The etch step (*O)Si(OH)3 + H2O(g) → *OH + Si(OH)4(g) (H2O breaking the last Si-O back bond, with a neighbouring group of the surface as the proton's relay; once the site has reacted with 2 H2O) on amorphous SiO2 with 4.1 OH per nm² (at the Si that starts bonded to O at 1.62, O at 1.63, O at 1.63 and O at 1.63 Å, whose 1.63 Å bond breaks, 1.45 nm² cell) was studied in HSE06-D3(BJ)//r2SCAN+rVV10 with a CCSD(T) cluster correction (remark: r2SCAN+rVV10 missed its lab check on barriers; one patch of a glass that a learned potential made; one site of one small amorphous model; the surface is metastable, as it has a lower form), where its activation energy from the adsorbed state equals 1.90 eV, its ETS (relative to separated reactants) equals 1.22 eV and its reverse activation energy relative to the adsorbed products equals 1.31 eV.